Formula  Space group  System  Functional  Result
Ca<sub>2</sub>Si<sub>3</sub>S  R-3m  compare: mixture  DFT (PBEsol)  volume calculated with the PBEsol functional 21.71 A^3/atom; formation energy calculated with the PBEsol functional -0.925 eV per atom
HfMnZn<sub>2</sub>  P2<sub>1</sub>/m  compare: mixture  DFT (PBEsol)  volume calculated with the PBEsol functional 14.44 A^3/atom; formation energy calculated with the PBEsol functional -0.202 eV per atom; highest PBEsol on-site magnetic moment 0.00 μ_B
SrCaTiO<sub>4</sub>  P4/nmm  compare: mixture  DFT (PBEsol)  volume calculated with the PBEsol functional 12.80 A^3/atom; formation energy calculated with the PBEsol functional -3.152 eV per atom
Ta<sub>2</sub>ReOs  Fm-3m  compare: elements  DFT (PBEsol)  volume calculated with the PBEsol functional 15.81 A^3/atom; formation energy calculated with the PBEsol functional -0.328 eV per atom